Computed values

* molybdenum nitride Mo4N5 [P6_3mc, #186], (0001) face: r²SCAN surface energy 1.21 J m-2
* (0001) TaSbN2 surface [R-3m, #166], slab: large: RPBE adsorption energy of HCOO calculated with the RPBE functional -0.74 eV
* Cu(NH3)2Br [C2/c, #15]: r2SCAN+rVV10 shear modulus of elasticity 6 GPa, E 15 GPa
* Ga2TaSbO8 [P2/c], carriers: electrons: HSE06 with spin-orbit coupling where it matters, at 300 K conduction-band DOS effective mass from HSE06 0.46 m_0
* lithium samarium silicide LiSmSi [P-62m, #189], (11-21) face: RPBE DFT-RPBE adsorption energy E_ads of H -0.56 eV, adsorption energy of CO calculated with the RPBE functional -1.10 eV, RPBE ΔΔE_ads (H − CO) 0.53 eV
* hafnium nickel antimonide Hf3Ni3Sb4 [I-43d, #220]: r²SCAN net spin moment 0.00 μB/atom
* Y2ZrO5 [Cmcm]: r²SCAN formation energy per atom -3.81 eV/atom
* (123) LiAgAlBS4 surface [I-4, #82]: r²SCAN (remark: may be polar) surface energy 0.64 J m-2
* magnesium hafnium beryllium boride Mg3HfBe2B26 [C2, #5]: r2SCAN+rVV10 net spin moment 0.00 μB/atom
* GdAg24InAl6F48 [P1, #1]: r²SCAN shear modulus of elasticity 10 GPa, E 30 GPa
* Ti5N4 [P-1]: r²SCAN bulk modulus K 244 GPa
* scheelite-type HfSiO4 [I41/a]: PBE0 calculated electronic band gap 7.50 eV; vs measured: HfSiO4 (amorphous): band gap 6.0 eV